[r2SCAN+rVV10 with HSE06 band edges] monoclinic BiScS3 (space group P2_1/m), Bi_i (remark: further charges may be stable): E(3+/2+) - E_VBM = 1.68 eV, E_CBM - E(3+/2+) = 0.13 eV, E(2+/+) - E_VBM = 1.76 eV, E_CBM - E(2+/+) = 0.06 eV, E(+/0) - E_VBM = 1.80 eV, donor ionization energy (+/0) = 0.01 eV
[r2SCAN with HSE06 band edges] Ruddlesden–Popper Ba3Zr2O7, Er_Ba, 4e (0, 0, 0.19) (remark: 4f levels left out): E(+/0) - E_VBM = 4.68 eV, donor ionization energy (+/0) = 0.00 eV
[HSE] monoclinic Sr2InTaO6 (space group C2/m), Ta_In (remark: further charges may be stable): E(2+/+) - E_VBM = 4.84 eV, E_CBM - E(2+/+) = 0.89 eV, E(+/0) - E_VBM = 5.16 eV, donor ionization energy (+/0) = 0.57 eV, acceptor ionization energy (0/-) = 5.21 eV, E_CBM - E(0/-) = 0.51 eV
[HSE] bixbyite indium sesquioxide (space group Ia-3), H_O (remark: further charges may be stable): E(+/0) - E_VBM = 2.57 eV, donor ionization energy (+/0) = 0.03 eV
[HSE] β-tin(II) sulfide, v_Sn (remark: By its imaginary polar vibration the perfect crystal would distort at 0 K, and these numbers are for the undistorted form): acceptor ionization energy (0/-) = 0.00 eV, E_CBM - E(0/-) = 0.56 eV, E(-/2-) - E_VBM = 0.00 eV, E_CBM - E(-/2-) = 0.56 eV
[r2SCAN with HSE06 band edges] α-potassium hydrogen fluoride, K_i: E(+/0) - E_VBM = 9.18 eV, donor ionization energy (+/0) = 0.22 eV
[HSE] rhombohedral tricalcium diborate (space group R-3c), Cl_O: E(+/-) - E_VBM = 4.56 eV, E_CBM - E(+/-) = 2.19 eV
[r2SCAN+rVV10 with HSE06 band edges] monoclinic C9H7AgN2 (space group P2_1), S_N, Wyckoff position 2a (0.02, 0.51, 0.29): E(+/0) - E_VBM = 1.88 eV, donor ionization energy (+/0) = 1.89 eV, acceptor ionization energy (0/-) = 3.42 eV, E_CBM - E(0/-) = 0.35 eV
[DD-RSH-CAM] monoclinic SrCuSbOSe2 (space group P2_1/m), N_O: acceptor ionization energy (0/-) = 0.06 eV, E_CBM - E(0/-) = 2.06 eV
[DD-RSH-CAM] α-gallium(III) nitride, Ba_Ga (remark: further charges may be stable): E(+/0) - E_VBM = 0.90 eV, donor ionization energy (+/0) = 2.73 eV, acceptor ionization energy (0/-) = 1.77 eV, E_CBM - E(0/-) = 1.86 eV
[DD-RSH-CAM] monoclinic Ga2Si2O7 (space group P2_1/c), v_O, 4e (0.3, 0.51, 0.15) (remark: further charges may be stable): E(2+/0) - E_VBM = 4.92 eV, E_CBM - E(2+/0) = 3.11 eV
[r2SCAN+rVV10 with HSE06 band edges] monoclinic BiIn3S4 (space group Cc), F_S, Wyckoff position 4a (0.37, 0.22, 0.07): E(+/0) - E_VBM = 1.19 eV, donor ionization energy (+/0) = 0.01 eV
[HSE] double perovskite La2MgPtO6, Pt_La: E(2-/3-) - E_VBM = 3.13 eV, E_CBM - E(2-/3-) = 0.77 eV
[HSE] cubic ordered Ga0.75Al0.25Sb (space group P-43m), Cr_Ga: acceptor ionization energy (0/-) = 0.23 eV, E_CBM - E(0/-) = 0.84 eV, E(-/2-) - E_VBM = 0.99 eV, E_CBM - E(-/2-) = 0.08 eV
[HSE] orthorhombic ordered In0.5Al0.5N (space group Pna2_1), Mg_Al (remark: further charges may be stable): acceptor ionization energy (0/-) = 0.60 eV, E_CBM - E(0/-) = 2.18 eV
[HSE] rhombohedral lanthanum gallium oxide (space group R-3c), O_i: E(0/2-) - E_VBM = 3.02 eV, E_CBM - E(0/2-) = 2.45 eV
[r2SCAN with HSE06 band edges] γ-YDS (space group P2_1/c), Al_Si (remark: further charges may be stable): acceptor ionization energy (0/-) = 1.17 eV, E_CBM - E(0/-) = 5.56 eV
[r2SCAN+rVV10 with HSE06 band edges] 2H-MoSeS (space group P63mc), F on S's site: E(+/0) - E_VBM = 0.65 eV, donor ionization energy (+/0) = 0.71 eV
[r2SCAN with HSE06 band edges] monoclinic Ca2Ti3O8 (space group C2/m), v_Ca (remark: further charges may be stable): E(4+/3+) - E_VBM = 0.65 eV, E_CBM - E(4+/3+) = 3.77 eV, E(3+/2-) - E_VBM = 1.37 eV, E_CBM - E(3+/2-) = 3.04 eV
[HSE] X2-yttrium monosilicate, H_i: E(+/-) - E_VBM = 4.26 eV, E_CBM - E(+/-) = 2.24 eV
[r2SCAN with HSE06 band edges] rhombohedral Li7NbO6 (space group R3), F_O, Wyckoff position 9b at (0.05, 0.68, 0.1) (remark: The perfect crystal gains by a distortion that a defect or a carrier set off in another calculation, so it is probably unstable at 0 K, and these numbers are for the undistorted form): E(+/0) - E_VBM = 4.34 eV, donor ionization energy (+/0) = 1.02 eV
[r2SCAN with HSE06 band edges] CsLiSO4 (space group Pnma), interstitial Li (remark: further charges may be stable; The perfect crystal gains by a distortion that a defect or a carrier set off in another calculation, so it is probably unstable at 0 K, and these numbers are for the undistorted form): E(+/0) - E_VBM = 5.65 eV, donor ionization energy (+/0) = 1.47 eV
[HSE] rhombohedral gallium trifluoride (space group R-3c), v_F: E(+/-) - E_VBM = 6.17 eV, E_CBM - E(+/-) = 1.58 eV
[r2SCAN+rVV10 with HSE06 band edges] Sc3In3ZrSe8 (space group R-3m), interstitial H: acceptor ionization energy (0/-) = 0.00 eV, E_CBM - E(0/-) = 0.29 eV
[DD-RSH-CAM] monoclinic Mg2Te2O7 (space group Cm), Cl_O, Wyckoff position 4b at (0.39, 0.19, 0.68): E(+/-) - E_VBM = 3.33 eV, E_CBM - E(+/-) = 2.83 eV
[DD-RSH-CAM] calcite-type indium orthoborate, Mg_In (remark: further charges may be stable): acceptor ionization energy (0/-) = 2.00 eV, E_CBM - E(0/-) = 4.40 eV
[HSE] orthorhombic Sr2YAlTe5 (space group Cmc2_1), v_Al (remark: further charges may be stable): E(2+/+) - E_VBM = 0.01 eV, E_CBM - E(2+/+) = 1.75 eV, E(+/-) - E_VBM = 0.62 eV, E_CBM - E(+/-) = 1.14 eV, E(-/3-) - E_VBM = 1.21 eV, E_CBM - E(-/3-) = 0.56 eV
[HSE] sapphire (aluminium oxide), v_O–v_O pair (remark: v_O–v_O(-4) may not be converged; the host may rearrange around v_O–v_O(-4)): E(2-/4-) - E_VBM = 8.09 eV, E_CBM - E(2-/4-) = 0.01 eV
[DD-RSH-CAM] luzonite-type Ga0.75Al0.25As, Si_Ga: E(+/0) - E_VBM = 1.84 eV, donor ionization energy (+/0) = 0.00 eV
[HSE] SrLaGa3O7 (space group Cmm2), Zr on La's site: E(+/-) - E_VBM = 4.45 eV, E_CBM - E(+/-) = 0.59 eV
[r2SCAN+rVV10 with HSE06 band edges] tetragonal ordered Mg0.5Zn0.5Te (space group I-42d), v_Mg (remark: further charges may be stable): E(-/2-) - E_VBM = 1.13 eV, E_CBM - E(-/2-) = 1.66 eV
[DD-RSH-CAM] hexagonal indium(III) formate (space group P6_3), Mg_In (remark: further charges may be stable): acceptor ionization energy (0/-) = 3.13 eV, E_CBM - E(0/-) = 6.81 eV